Calculated properties

* rhombohedral ordered Mg<sub>0.8</sub>Cd<sub>0.2</sub>S (R3m): r2SCAN+rVV10 lattice thermal conductivity along a at 300 K by the Boltzmann equation in r2SCAN 17.40 W/(m K), lattice thermal conductivity along b at 300 K by the Boltzmann equation in r2SCAN 17.40 W/(m K), lattice thermal conductivity along c at 300 K by the Boltzmann equation in r2SCAN 4.55 W/(m K), free path beyond which half of the heat is carried at 300 K by the Boltzmann equation in r2SCAN 37.1 nm, mean lattice thermal conductivity with one isotope of each element at 300 K by the Boltzmann equation in r2SCAN 13.70 W/(m K), share of the heat-carrying phonons' scattering that is by four-phonon collisions at 300 K by the Boltzmann equation in r2SCAN 13.2 %
* tetragonal LiMg<sub>2</sub>InTe<sub>4</sub> (I-42m): r2SCAN+rVV10 lattice thermal conductivity along a at 300 K by the Boltzmann equation in r2SCAN 5.50 W/(m K), lattice thermal conductivity along b at 300 K by the Boltzmann equation in r2SCAN 5.50 W/(m K), lattice thermal conductivity along c at 300 K by the Boltzmann equation in r2SCAN 6.63 W/(m K), free path beyond which half of the heat is carried at 300 K by the Boltzmann equation in r2SCAN 161.7 nm, mean lattice thermal conductivity with one isotope of each element at 300 K by the Boltzmann equation in r2SCAN 6.00 W/(m K), share of the heat-carrying phonons' scattering that is by four-phonon collisions at 300 K by the Boltzmann equation in r2SCAN 20.2 %
* orthorhombic Mg<sub>2</sub>CdSeS<sub>2</sub> (Cmc2<sub>1</sub>): r2SCAN+rVV10 lattice thermal conductivity along a at 300 K by the Boltzmann equation in r2SCAN 5.55 W/(m K), lattice thermal conductivity along b at 300 K by the Boltzmann equation in r2SCAN 6.27 W/(m K), lattice thermal conductivity along c at 300 K by the Boltzmann equation in r2SCAN 7.46 W/(m K), free path beyond which half of the heat is carried at 300 K by the Boltzmann equation in r2SCAN 137.5 nm, mean lattice thermal conductivity with one isotope of each element at 300 K by the Boltzmann equation in r2SCAN 6.58 W/(m K), share of the heat-carrying phonons' scattering that is by four-phonon collisions at 300 K by the Boltzmann equation in r2SCAN 13.6 %
* SiTeS (P21/c): r2SCAN+D4 lattice thermal conductivity along a at 300 K by the Boltzmann equation in r2SCAN 1.28 W/(m K), lattice thermal conductivity along b at 300 K by the Boltzmann equation in r2SCAN 3.37 W/(m K), lattice thermal conductivity along c at 300 K by the Boltzmann equation in r2SCAN 5.17 W/(m K), share of the heat-carrying phonons' scattering that is by four-phonon collisions at 300 K by the Boltzmann equation in r2SCAN 11.0 %, free path beyond which half of the heat is carried at 300 K by the Boltzmann equation in r2SCAN 40.9 nm, mean lattice thermal conductivity with one isotope of each element at 300 K by the Boltzmann equation in r2SCAN 3.35 W/(m K)
* orthorhombic GaAl<sub>2</sub>N<sub>3</sub> (Cmc2<sub>1</sub>): DFT-r2SCAN lattice thermal conductivity along a at 300 K by the Boltzmann equation in r2SCAN 101.74 W/(m K), lattice thermal conductivity along b at 300 K by the Boltzmann equation in r2SCAN 106.97 W/(m K), lattice thermal conductivity along c at 300 K by the Boltzmann equation in r2SCAN 117.89 W/(m K), free path beyond which half of the heat is carried at 300 K by the Boltzmann equation in r2SCAN 623.3 nm, mean lattice thermal conductivity with one isotope of each element at 300 K by the Boltzmann equation in r2SCAN 112.88 W/(m K), share of the heat-carrying phonons' scattering that is by four-phonon collisions at 300 K by the Boltzmann equation in r2SCAN 1.7 %
* monoclinic Ca<sub>2</sub>MnTiO<sub>6</sub> (P2<sub>1</sub>/c): DFT-r2SCAN (remark: without scattering by spins) lattice thermal conductivity along a at 300 K by the Boltzmann equation in r2SCAN 6.71 W/(m K), lattice thermal conductivity along b at 300 K by the Boltzmann equation in r2SCAN 6.61 W/(m K), lattice thermal conductivity along c at 300 K by the Boltzmann equation in r2SCAN 7.02 W/(m K), mean lattice thermal conductivity with one isotope of each element at 300 K by the Boltzmann equation in r2SCAN 6.90 W/(m K), lattice thermal conductivity in its best direction at 300 K by the Boltzmann equation in r2SCAN 7.31 W/(m K)
* monoclinic LaTaN<sub>3</sub> (P2<sub>1</sub>/c): DFT-r2SCAN lattice thermal conductivity along a at 300 K by the Boltzmann equation in r2SCAN 5.52 W/(m K), lattice thermal conductivity along b at 300 K by the Boltzmann equation in r2SCAN 4.65 W/(m K), lattice thermal conductivity along c at 300 K by the Boltzmann equation in r2SCAN 6.78 W/(m K), free path beyond which half of the heat is carried at 300 K by the Boltzmann equation in r2SCAN 24.0 nm, mean lattice thermal conductivity with one isotope of each element at 300 K by the Boltzmann equation in r2SCAN 5.37 W/(m K), share of the heat-carrying phonons' scattering that is by four-phonon collisions at 300 K by the Boltzmann equation in r2SCAN 6.9 %
* AgZnGaSe3 (Cm): r2SCAN+rVV10 lattice thermal conductivity along a at 300 K by the Boltzmann equation in r2SCAN 1.65 W/(m K), lattice thermal conductivity along b at 300 K by the Boltzmann equation in r2SCAN 2.34 W/(m K), lattice thermal conductivity along c at 300 K by the Boltzmann equation in r2SCAN 1.47 W/(m K), free path beyond which half of the heat is carried at 300 K by the Boltzmann equation in r2SCAN 19.3 nm, mean lattice thermal conductivity with one isotope of each element at 300 K by the Boltzmann equation in r2SCAN 1.86 W/(m K), share of the heat-carrying phonons' scattering that is by four-phonon collisions at 300 K by the Boltzmann equation in r2SCAN 34.0 %
* β-Ca<sub>3</sub>Al<sub>2</sub>N<sub>4</sub>: DFT-r2SCAN lattice thermal conductivity along a at 300 K by the Boltzmann equation in r2SCAN 5.35 W/(m K), lattice thermal conductivity along b at 300 K by the Boltzmann equation in r2SCAN 5.52 W/(m K), lattice thermal conductivity along c at 300 K by the Boltzmann equation in r2SCAN 6.32 W/(m K), free path beyond which half of the heat is carried at 300 K by the Boltzmann equation in r2SCAN 40.1 nm, mean lattice thermal conductivity with one isotope of each element at 300 K by the Boltzmann equation in r2SCAN 5.78 W/(m K), share of the heat-carrying phonons' scattering that is by four-phonon collisions at 300 K by the Boltzmann equation in r2SCAN 9.0 %
* orthorhombic CuInSnS<sub>4</sub> (Imma): r2SCAN+rVV10 lattice thermal conductivity along a at 300 K by the Boltzmann equation in r2SCAN 5.47 W/(m K), lattice thermal conductivity along b at 300 K by the Boltzmann equation in r2SCAN 4.32 W/(m K), lattice thermal conductivity along c at 300 K by the Boltzmann equation in r2SCAN 5.14 W/(m K), free path beyond which half of the heat is carried at 300 K by the Boltzmann equation in r2SCAN 98.9 nm, mean lattice thermal conductivity with one isotope of each element at 300 K by the Boltzmann equation in r2SCAN 5.00 W/(m K), share of the heat-carrying phonons' scattering that is by four-phonon collisions at 300 K by the Boltzmann equation in r2SCAN 10.5 %
* triclinic V<sub>2</sub>Si<sub>2</sub>O<sub>7</sub> (P-1): DFT-r2SCAN (remark: without scattering by spins) lattice thermal conductivity along a at 300 K by the Boltzmann equation in r2SCAN 7.05 W/(m K), lattice thermal conductivity along b at 300 K by the Boltzmann equation in r2SCAN 7.01 W/(m K), lattice thermal conductivity along c at 300 K by the Boltzmann equation in r2SCAN 7.03 W/(m K), mean lattice thermal conductivity with one isotope of each element at 300 K by the Boltzmann equation in r2SCAN 7.05 W/(m K), lattice thermal conductivity in its best direction at 300 K by the Boltzmann equation in r2SCAN 7.17 W/(m K)
* triclinic AuIn<sub>3</sub>O<sub>6</sub> (P-1): DFT-r2SCAN lattice thermal conductivity along a at 300 K by the Boltzmann equation in r2SCAN 8.57 W/(m K), lattice thermal conductivity along b at 300 K by the Boltzmann equation in r2SCAN 8.55 W/(m K), lattice thermal conductivity along c at 300 K by the Boltzmann equation in r2SCAN 6.11 W/(m K), free path beyond which half of the heat is carried at 300 K by the Boltzmann equation in r2SCAN 51.5 nm, mean lattice thermal conductivity with one isotope of each element at 300 K by the Boltzmann equation in r2SCAN 7.67 W/(m K), share of the heat-carrying phonons' scattering that is by four-phonon collisions at 300 K by the Boltzmann equation in r2SCAN 7.5 %
* LiAg3O4 (P-43n): DFT-r2SCAN (remark: without scattering by electrons; metallic, and in good metals electrons carry most of the heat; the lattice part leaves out scattering by electrons, so may be too high) lattice thermal conductivity along a at 300 K by the Boltzmann equation in r2SCAN 7.07 W/(m K), lattice thermal conductivity along b at 300 K by the Boltzmann equation in r2SCAN 7.07 W/(m K), lattice thermal conductivity along c at 300 K by the Boltzmann equation in r2SCAN 7.07 W/(m K), mean lattice thermal conductivity with one isotope of each element at 300 K by the Boltzmann equation in r2SCAN 7.11 W/(m K), lattice thermal conductivity in its best direction at 300 K by the Boltzmann equation in r2SCAN 7.07 W/(m K)
* calcium ferrite-type CaAl<sub>2</sub>O<sub>4</sub>: DFT-r2SCAN lattice thermal conductivity along a at 300 K by the Boltzmann equation in r2SCAN 10.60 W/(m K), lattice thermal conductivity along b at 300 K by the Boltzmann equation in r2SCAN 22.25 W/(m K), lattice thermal conductivity along c at 300 K by the Boltzmann equation in r2SCAN 9.71 W/(m K), free path beyond which half of the heat is carried at 300 K by the Boltzmann equation in r2SCAN 19.9 nm, mean lattice thermal conductivity with one isotope of each element at 300 K by the Boltzmann equation in r2SCAN 14.35 W/(m K), share of the heat-carrying phonons' scattering that is by four-phonon collisions at 300 K by the Boltzmann equation in r2SCAN 3.3 %
* cubic ZrAuIn (F-43m): DFT-r2SCAN lattice thermal conductivity along a at 300 K by the Boltzmann equation in r2SCAN 12.75 W/(m K), lattice thermal conductivity along b at 300 K by the Boltzmann equation in r2SCAN 12.75 W/(m K), lattice thermal conductivity along c at 300 K by the Boltzmann equation in r2SCAN 12.75 W/(m K), free path beyond which half of the heat is carried at 300 K by the Boltzmann equation in r2SCAN 73.0 nm, mean lattice thermal conductivity with one isotope of each element at 300 K by the Boltzmann equation in r2SCAN 12.86 W/(m K), share of the heat-carrying phonons' scattering that is by four-phonon collisions at 300 K by the Boltzmann equation in r2SCAN 6.0 %
* tetragonal MgGa<sub>2</sub>SiN<sub>4</sub> (I-42m): DFT-r2SCAN lattice thermal conductivity along a at 300 K by the Boltzmann equation in r2SCAN 89.00 W/(m K), lattice thermal conductivity along b at 300 K by the Boltzmann equation in r2SCAN 89.00 W/(m K), lattice thermal conductivity along c at 300 K by the Boltzmann equation in r2SCAN 80.92 W/(m K), free path beyond which half of the heat is carried at 300 K by the Boltzmann equation in r2SCAN 296.7 nm, mean lattice thermal conductivity with one isotope of each element at 300 K by the Boltzmann equation in r2SCAN 92.22 W/(m K), share of the heat-carrying phonons' scattering that is by four-phonon collisions at 300 K by the Boltzmann equation in r2SCAN 2.0 %